Simulation summary

compound  space group  case  theory  remark  result
monoclinic HfO$_{2}$  -  (S$_{\mathrm{O}}$–Y$_{\mathrm{Hf}}$) defect complex, charge +1, on the O site with 3 Hf at 2.04 to 2.14 Å, atom: Y with 6 O at 2.12 to 2.32 Å and 1 S at 2.71 Å, part of the defect  HSE06 ΔSCF on r2SCAN geometries  such values missed their lab check, which had only other elements  Y 3d core-level binding energy shift relative to substitutional Y on the Hf site in charge state -1 0.84 eV
cubic Y$_{2}$O$_{3}$  Ia-3  (Hf$_{\mathrm{Y}}$–Vac$_{\mathrm{O}}$) defect complex, charge +1, on the Y site with 6 O at 2.25 to 2.33 Å, atom: Y with 5 O at 2.22 to 2.32 Å, 2.3 Å from the defect  r2SCAN ΔSCF  such values missed their lab check, which had only other elements  yttrium 3d core-electron binding energy minus its value at the same site in the defect-free lattice -0.01 eV; Y 3d XPS chemical shift vs. the mean of all yttrium sites in the defect-free crystal -0.04 eV; initial-state contribution to the Y 3d core-level shift relative to the same site in the perfect crystal 0.34 eV; screening contribution to the Y 3d binding-energy shift with respect to the corresponding site in the pristine crystal -0.35 eV